First-principles data

Within HSE12+SOC, a (010) slab of SnPb3SSe3 in Cm, monoclinic (4.2 Å thick) is found to have a conduction band minimum below the vacuum level of 3.29 eV.
A (100) slab of MgLiFrTe2 in I-4m2, tetragonal (13.9 Å thick) was studied in r2SCAN meta-GGA, where its conduction band minimum below the vacuum level equals 2.49 eV.
Within HSE06 hybrid DFT, a (010) slab of Zn2Pb3S5 in C2/m, monoclinic (8.2 Å thick) is found to have a conduction band minimum below the vacuum level of 3.24 eV.
A Zr atom occupying a Ti lattice site in a sheet of titanium(II) chloride (site fraction 1/12) was studied in r2SCAN meta-GGA, where its conduction band minimum below the vacuum level equals 3.33 eV.
Within optB88-vdW, a (110) slab of SnZrS4 in Imma, orthorhombic (10.3 Å thick) is found to have a conduction band minimum below the vacuum level of 5.28 eV.
Within r2SCAN meta-GGA, a (110) slab of NiAsO4 in I41md, tetragonal (13.2 Å thick) is found to have a conduction band minimum below the vacuum level of 7.37 eV.
Within r2SCAN+D3(BJ)-ATM+SOC, a 2D sheet of ZnSnS2 in Cm, monoclinic (3-layer) (remark: doubtful) is found to have a conduction band minimum below the vacuum level of 4.16 eV.
Within GGA-PBEsol, a (010) slab of InTlF3 in C2/m, monoclinic (8.7 Å thick) is found to have a conduction band minimum below the vacuum level of 3.48 eV.
Within PBEsol+D3(BJ), a (110) slab of ordered MgS0.5Se0.5 in I-42d, tetragonal (6.1 Å thick) is found to have a conduction band minimum below the vacuum level of 3.18 eV.
The (001) surface of BaAu2SiSe4 in I222 (12.4 Å film) was studied in HSE06 hybrid DFT, where its conduction band minimum below the vacuum level equals 3.51 eV.
A (010) slab of ordered In0.5Al0.5N in Pna21, orthorhombic (10.0 Å thick) was studied in TPSS, where its conduction band minimum below the vacuum level equals 4.09 eV.
The (010) surface of PbTiO3 in C2/m (7.6 Å film) was studied in DFT-LDA, where its conduction band minimum below the vacuum level equals 2.98 eV.
A 2D sheet of HBiSe2O6 in Cmc21, orthorhombic (3-layer) was studied in rVV10 (remark: doubtful), where its conduction band minimum below the vacuum level equals 2.98 eV.
Within HSE06 hybrid DFT, a (100) slab of ZnSrOTe in Cmc21, orthorhombic (8.5 Å thick) is found to have a conduction band minimum below the vacuum level of 2.24 eV.
Within DFT-LDA, a sheet of HfZr2S6 in P-31m (3 layers) is found to have a conduction band minimum below the vacuum level of 5.57 eV.
A (100) slab of AlGaBAs3 in Imm2, orthorhombic (7.5 Å thick) was studied in HSE06 hybrid DFT, where its conduction band minimum below the vacuum level equals 4.34 eV.
A 2D sheet of In2Bi2Sb2Te9 in C2/m, monoclinic (1-layer-thick film) was studied in rVV10, where its conduction band minimum below the vacuum level equals 4.95 eV.
A (11-20) slab of cesium strontium bromide in R3c, rhombohedral (12.5 Å thick) was studied in HSEsol, where its conduction band minimum below the vacuum level equals 2.12 eV.
Within r2SCAN meta-GGA, a (100) slab of lead metastannate in C2/m, monoclinic (18.8 Å thick) is found to have a conduction band minimum below the vacuum level of 4.18 eV.
Within PBEsol+U, a (110) slab of dipotassium hexafluoronickelate in Fm-3m, cubic (8.6 Å thick) is found to have a conduction band minimum below the vacuum level of 6.39 eV.
Within HSE06 hybrid DFT, the (110) surface of RbNa4I5 in C2/m (8.8 Å film) is found to have a conduction band minimum below the vacuum level of 2.12 eV.
A (100) slab of Cd3BeS4 in I-42m, tetragonal (5.6 Å thick) was studied in HSE06 hybrid DFT, where its conduction band minimum below the vacuum level equals 4.96 eV.
Within HSE06 hybrid DFT, a (001) slab of InSc2N3 in Cmcm, orthorhombic (4.5 Å thick) is found to have a conduction band minimum below the vacuum level of 2.13 eV.
Within r2SCAN meta-GGA, P substituting for Sb in a sheet of SbBO3 (1 in 6) (remark: doubtful) is found to have a conduction band minimum below the vacuum level of 2.32 eV.
Within DFT-LDA, a (11-20) slab of CuMgP in P63mc, hexagonal (5.9 Å thick) (remark: doubtful: the cells may differ in a second way, such as a distortion that only some of them made, so their differences needn't come from the stated change) is found to have a conduction band minimum below the vacuum level of 3.96 eV.
Within r2SCAN meta-GGA, the (100) surface of CsRb4F5 in C2/m (5.8 Å film) is found to have a conduction band minimum below the vacuum level of 0.95 eV.
A (100) slab of ordered Ga0.4Al0.6As0.6Sb0.4 in I-4m2, tetragonal (8.3 Å thick) was studied in r2SCAN meta-GGA, where its conduction band minimum below the vacuum level equals 4.04 eV.
Within DFT-LDA, a 2D sheet of ZrCu2S3 is found to have a conduction band minimum below the vacuum level of 4.95 eV.
Within HSE06 hybrid DFT, a (11-20) slab of AlGeP in P3m1, trigonal (7.8 Å thick) is found to have a conduction band minimum below the vacuum level of 4.38 eV.
The (110) surface of Ba3ZnN2O in P4/mmm (14.4 Å film) was studied in TASK, where its conduction band minimum below the vacuum level equals 0.60 eV.
A (100) slab of ordered Cd0.2Zn0.8S0.8Se0.2 in I-4m2, tetragonal (5.8 Å thick) was studied in GGA-PBEsol, where its conduction band minimum below the vacuum level equals 3.81 eV.
Within r2SCAN+D3(BJ), a 2D sheet of SnMgAt4 in C2/m, monoclinic (2-layer) is found to have a conduction band minimum below the vacuum level of 3.35 eV.